First-principles data

[r2SCAN meta-GGA] BiInS2 [P-1], neutral In vacancy: change of the net moment by a vacancy = 0.00 μB
[GLLB-SC] wolframite InTaO4 [P2/c]: calculated band gap in GLLB-SC = 6.30 eV